DFT results

orthorhombic Au3 Mg2 Pt3 [Pmmm, no. 47] by r²SCAN → real part of the dielectric function at 633 nm -4.6, ε2 at 633 nm 25
C18H14BrNO2S [P-1] by r2SCAN+rVV10 → conduction-band effective mass 20.00 m_e
hexagonal Cu1 Lu1 Sn1 [P63/mmc, no. 194] by r²SCAN → free-carrier plasma frequency 3.64 eV, root-mean-square Fermi velocity 5.96 ×10⁵ m/s, ρ·λ 23.8 ×10⁻¹⁶ Ω m², lowest Drude plasma frequency 2.55 eV, maximum plasma frequency 4.07 eV, ρλ product along the best axis 20.3 ×10⁻¹⁶ Ω m²
tetragonal Ni5 Ti4 Zn1 [P4/mmm, no. 123] by r²SCAN (remark: metallic, and in good metals electrons carry most of the heat) → ratio of bulk modulus to shear modulus 4.77, longitudinal wave velocity 5.59 km s⁻¹, sound velocity vT (shear mode) 2.26 km s⁻¹, mean sound speed 2.56 km s⁻¹, Debye temperature (ΘD) 324 K, amorphous limit of the lattice thermal conductivity 1.0 W/(m·K)
cubic Ba1 P3 Zn3 [Pm-3n, no. 223] by r²SCAN → real part of the dielectric function at 633 nm 6.3, ε2 at 633 nm 1.6
monoclinic Ba2 O6 Sr1 W1 [P21/c, no. 14] by r²SCAN → conduction-band effective mass 0.90 m_e
hexagonal Hf1 Ti2 Zr6 [P6/mmm, no. 191] by r²SCAN → elastic shear modulus 55.6 GPa, Young's modulus 141 GPa, lateral contraction ratio ν 0.27, theoretical density 7.07 g/cm3, bulk modulus under hydrostatic loading 102 GPa, universal anisotropic index 0.45
orthorhombic Rh1 Sn3 V12 [Pmmm, no. 47] by r²SCAN → n(Sn 5p) per atom summed over filled states 3.2, occupied Sn 5p band center relative to the Fermi level -3.53 eV
rhombohedral Ru3 Sb2 Ti2 [R3m, no. 160] by r²SCAN → energy above the convex hull 0.0 meV/atom, E_coh 5.41 eV per atom, theoretical density 9.08 g/cm3, formation energy with SOC -0.640 eV per atom
monoclinic Ba8 In3 Zn2 [P2/m, no. 10] by r²SCAN → n(Ba 5p) per atom summed over filled states 6.0, occupied Ba 5p band center relative to the Fermi level -14.41 eV, n(Zn 3d) per atom summed over filled states 10, occupied Zn 3d band center relative to the Fermi level -7.02 eV, n(In 5s) per atom summed over filled states 1.6, occupied In 5s band center relative to the Fermi level -4.95 eV
monoclinic Ca1 F6 Ge2 [C2/c, no. 15] by r²SCAN → average volume per atom 19.9 Å³ per atom
tetragonal Cu4 Sn6 Zr3 [I4/mmm, no. 139] by r²SCAN → average volume per atom 19.6 Å³ per atom
Gd6RuCl10 [P-1] by r2SCAN+rVV10 → mh* at 4° from [1−10] 5.6 m_e, mh* at 10° from [11−1] 48 m_e
monoclinic Ba1 Li1 Se3 U1 [P21/m, no. 11] by r2SCAN+rVV10 → mean atoms-in-molecules (AIM) basin volume for Li 3.5 Å³, mean atoms-in-molecules (AIM) basin volume for Ba 27.9 Å³, mean atoms-in-molecules (AIM) basin volume for U 22.8 Å³, mean atoms-in-molecules (AIM) basin volume for Se 38.2 Å³
rhombohedral Ce3 K3 Te8 U1 [R-3m, no. 166] by r2SCAN+rVV10 → energy above the convex hull 37 meV/atom, E_coh 4.29 eV per atom, theoretical density 5.02 g/cm3
monoclinic Pd1 Pt3 Rh4 [C2/m, no. 12] by r²SCAN → shortest Rh–Pd distance 2.73 angstrom, shortest Rh–Pt distance 2.73 angstrom
orthorhombic Ba2 O4 U1 [Pbam, no. 55] by r2SCAN+U → me* along c 0.43 m_e, electron effective mass along [010] 1.0 m_e, electron effective mass along [100] 1.1 m_e
monoclinic Co3 Ni4 Pd1 [C2/m, no. 12] by r²SCAN → C44 151 GPa, C55 92.5 GPa, C66 118 GPa, C15 -37.3 GPa, C25 -24.7 GPa, C35 41.1 GPa
cubic Ag2 O7 Ta2 [Fd-3m, no. 227] by HSE06 → maximum absolute site-projected moment within O spheres 0.78 μB, maximum absolute site-projected moment within Ag spheres 0.48 μB
orthorhombic Co4 Fe1 V3 [Amm2, no. 38] by r²SCAN → mean atoms-in-molecules (AIM) basin volume for V 9.6 Å³, mean atoms-in-molecules (AIM) basin volume for Fe 13.0 Å³, mean atoms-in-molecules (AIM) basin volume for Co 12.8 Å³
hexagonal Ga3 Nb2 Pd1 [P63/mmc, no. 194] by r²SCAN → magnitude of the Pd quadrupole coupling constant 72.1 MHz, max. NQR freq. (Pd) 21.6 MHz, Ga-site Vzz -5.21 ×10²¹ V/m², Ga-site field-gradient asymmetry parameter 0.84, magnitude of the Ga quadrupole coupling constant 21.5 MHz, max. NQR freq. (Ga) 12.0 MHz
MgZrCuAu [F-43m] by r²SCAN → shortest Mg–Au distance 2.83 angstrom, shortest Mg–Cu distance 2.83 angstrom, shortest Zr–Cu distance 2.83 angstrom
tetragonal Ag2 Na1 S4 U1 [I-4m2, no. 119] by r²SCAN → magnitude of the U spin magnetic moment with spin-orbit coupling 1.20 μB
rhombohedral F6 Sb1 Zn1 [R-3, no. 148] by r²SCAN → interband ε2 at 0.5 eV 0.00, interband ε2 at 0.75 eV 0.00, interband ε2 at 1 eV 0.00, interband ε2 at 1.25 eV 0.00, interband ε2 at 1.5 eV 0.00, interband ε2 at 2 eV 0.00
tetragonal O5 S2 Sc2 Ti2 [I4/mmm, no. 139] by r²SCAN → Sc-site Vzz 0.26 ×10²¹ V/m², Sc-site field-gradient asymmetry parameter 0.00, magnitude of the Sc quadrupole coupling constant 1.39 MHz, max. NQR freq. (Sc) 0.297 MHz, Ti-site Vzz 3.27 ×10²¹ V/m², Ti-site field-gradient asymmetry parameter 0.00
tetragonal Al1 Zr4 [I4/m, no. 87] by r²SCAN → elastic shear modulus 41.3 GPa, Young's modulus 108 GPa, lateral contraction ratio ν 0.31, theoretical density 6.00 g/cm3, bulk modulus under hydrostatic loading 95.7 GPa, universal anisotropic index 0.52
cubic Au1 In1 Zr6 [Pm-3, no. 200] by r²SCAN → Zr–Zr nearest-neighbor distance 2.73 angstrom, shortest Zr–Au distance 3.10 angstrom, shortest Zr–In distance 3.12 angstrom
vlasovite (Na2ZrSi4O11) [C2/c, no. 15] by r²SCAN → mean atoms-in-molecules (AIM) basin volume for Na 9.4 Å³, mean atoms-in-molecules (AIM) basin volume for Zr 10.0 Å³, mean atoms-in-molecules (AIM) basin volume for Si 2.8 Å³, mean atoms-in-molecules (AIM) basin volume for O 17.7 Å³
Ba3Cu [P4/mmm] by r²SCAN → lightness (L*) 75, CIELAB red-green coordinate a* 4, b* 6, colour coordinate C* (CIELAB) 7
K3Y2PuO6 [C2/m] by r²SCAN → net magnetization 0.00 μB per atom
tetragonal Cs1 I1 K2 O1 [P4/mmm, no. 123] by r2SCAN+rVV10 → energy separation between the two highest valence bands 0.45 eV
tetragonal Ni1 Pt2 Zr1 [P4/mmm, no. 123] by r²SCAN → bulk modulus B 223 GPa